First-principles data

At the r²SCAN+SOC level, the Ba2PdSn6 (10-10) surface (P-3m1) (film thickness 17.8 Å) shows a surface energy σ of 0.4 J/m2. At the PET-OMat-S (machine-learned potential) level, the Rh4PtGa5 (110) surface (P4/mmm) (film thickness 4.1 Å) shows a surface energy σ of 1.3 J/m2. According to HSE06, the (10-10) surface of KBiS2 (P-3m1) (10.5 Å film) has a surface energy σ of 0.3 J/m2. According to PET-OMat-S (machine-learned potential), the TaSiP (100) surface (P4/nmm) (film thickness 8.5 Å) has a surface energy σ of 2.0 J/m2. At the HSE06 level, the VMo (111) surface (Fd-3m) (film thickness 10.5 Å) (remark: doubtful: it includes the strain energy of another functional's geometry) shows a surface energy σ of 3.4 J/m2. According to MACE-MPA-0 (machine-learned potential), the Co2P2O7 (010) surface (P2_1/c) (film thickness 9.7 Å) (remark: not the ground state) has a surface energy σ of 0.4 J/m2. At the HSE06 level, the Zr8Cu (100) surface (I4/mmm) (film thickness 14.2 Å) (remark: doubtful: it includes the strain energy of another functional's geometry) shows a surface energy σ of 1.8 J/m2. According to MS-B86bl, the Ag3Cu (11-20) surface (R-3m) (film thickness 7.0 Å) (remark: doubtful: it includes the strain energy of another functional's geometry) has a surface energy σ of 1.0 J/m2. According to r²SCAN, the (110) surface of Cr3CAs (Cmcm) (5.6 Å film) (remark: not the ground state; doubtful) has a surface energy σ of 1.4 J/m2. According to PET-OMat-S (machine-learned potential), the (0001) surface of D024 TiPt3 (P63/mmc) (6.7 Å film) has a surface energy σ of 1.7 J/m2. At the MACE-MPA-0+D3(BJ) (machine-learned potential) level, the RbSnCl3 (100) surface (P2_1/m) (film thickness 16.5 Å) shows a surface energy σ of 0.2 J/m2. According to PET-MAD-S 1.6 (machine-learned potential), the WRh2 (101) surface (I4_1/amd) (film thickness 7.6 Å) has a surface energy σ of 3.3 J/m2. At the PBEsol level, the YRuRhSn (110) surface (F-43m) (film thickness 4.6 Å) shows a surface energy σ of 1.3 J/m2. According to HSE12, the (311) surface of damiaoite (PtIn2) (film thickness 5.8 Å) (remark: doubtful: it includes the strain energy of another functional's geometry) has a surface energy σ of 1.2 J/m2. According to PET-OMAD-S (machine-learned potential), the Cd3SSe2 (10-10) surface (P6_3mc) (film thickness 11.0 Å) has a surface energy σ of 0.3 J/m2. At the r²SCAN level, the CsMgBr3 (10-10) surface (P6_3/mmc) (film thickness 13.1 Å) shows a surface energy σ of 0.1 J/m2. According to r²SCAN+D3(BJ)-ATM+SOC, the BaIr2As2 (101) surface (I4/mmm) (film thickness 15.4 Å) (remark: doubtful: it includes the strain energy of another functional's geometry) has a surface energy σ of 1.0 J/m2. According to HSE06, the Pt2Ni2Cu5Al (100) surface (C2) (film thickness 8.4 Å) (remark: doubtful: it includes the strain energy of another functional's geometry) has a surface energy σ of 1.5 J/m2. At the r²SCAN+D3(BJ)-ATM level, the CaMgLa2 (110) surface (P4/mmm) (film thickness 11.3 Å) shows a surface energy σ of 0.8 J/m2. According to HISS, the Sc2GaSn3 (001) surface (I4_1/amd) (film thickness 15.1 Å) (remark: doubtful: it includes the strain energy of another functional's geometry) has a surface energy σ of 1.0 J/m2. According to optB88-vdW, the WCo3Al2 (101) surface (P4/mmm) (film thickness 10.5 Å) (remark: doubtful: it includes the strain energy of another functional's geometry) has a surface energy σ of 3.0 J/m2. According to SevenNet-0 (machine-learned potential), the (11-20) surface of BaSrPt (P3m1) (4.4 Å film) has a surface energy σ of 0.3 J/m2. At the rev-vdW-DF2 level, the (100) surface of IrBiSb (P21/c) (18.3 Å film) (remark: doubtful: it includes the strain energy of another functional's geometry) shows a surface energy σ of 1.0 J/m2. According to r²SCAN, the (010) surface of Ta11W (Cmmm) (20.8 Å film) has a surface energy σ of 2.6 J/m2. According to PBEsol, the AuAg (001) surface (Pmma) (film thickness 20.0 Å) has a surface energy σ of 1.0 J/m2. At the r²SCAN level, the MgVN2 (10-10) surface (R-3m) (film thickness 5.8 Å) shows a surface energy σ of 2.5 J/m2. According to rev-vdW-DF2, the Nb4Sn3 (101) surface (I4/mmm) (film thickness 10.6 Å) (remark: doubtful: it includes the strain energy of another functional's geometry) has a surface energy σ of 1.8 J/m2. According to PBEsol, the PdNiIn2 (110) surface (Fm-3m) (film thickness 4.5 Å) has a surface energy σ of 1.0 J/m2. At the r²SCAN level, the (110) surface of NbW2Mo (Fm-3m) (11.2 Å film) shows a surface energy σ of 3.2 J/m2. At the PBEsol level, the TaCu2Al (110) surface (P4/mmm) (film thickness 4.0 Å) shows a surface energy σ of 1.9 J/m2. According to HSE06, the (010) surface of Hf2Ta3Si4 (P21/c) (10.2 Å film) (remark: doubtful: it includes the strain energy of another functional's geometry) has a surface energy σ of 2.7 J/m2. According to PET-OMat-S (machine-learned potential), the (010) surface of IrCo (Pnma) (8.4 Å film) has a surface energy σ of 2.1 J/m2.